Crystal & Space group & System & Theory & Remark & ΔE$_{f}$ [eV] \\
\hline
GaAs & R$\bar{3}$m & neutral As self-interstitial, 28-atom supercell, As-rich conditions & DFT (PBEsol) & - & 2.3 \\
Nb & I4/mmm & neutral interstitial N atom, biaxially strained by +1.5% in the (001) plane, supercell of 32 atoms, pure-element chemical potentials & r2SCAN+D3(BJ) & doubtful: it includes the strain energy of another functional's geometry & -3.0 \\
NbTaY$_{2}$O$_{8}$ & C2 & neutral Nb self-interstitial, 24-site supercell, all Δμ = 0 relative to the elemental phases & DFT-LDA & doubtful: it includes the strain energy of another functional's geometry & 2.2 \\
Na3LiI4 & P-43m & neutral Li vacancy, 32-atom cell, from the pure elements & DFT (PBE) & - & 3.7 \\
WHfN$_{2}$ & P3 & neutral W vacancy (6-fold site), 36-site supercell, all Δμ = 0 relative to the elemental phases & DFT (PBE) & - & 2.6 \\
In$_{2}$RuLi & Fm$\bar{3}$m & neutral Ru vacancy, 32-site supercell, all Δμ = 0 relative to the elemental phases & DFT (PBEsol) & - & -0.2 \\
Al$_{3}$Zr & C2/m & neutral Zr vacancy, 32-atom supercell, Al-rich conditions & PET-OMAD-S (machine-learned potential) & - & 0.7 \\
AlNb$_{2}$C MAX phase & P6$_{3}$/mmc & neutral Al vacancy, -0.75% biaxial strain in the (0001) plane of the ordered structure, 32-atom supercell, referenced to the pure elements & DFT (PBE) & - & 3.3 \\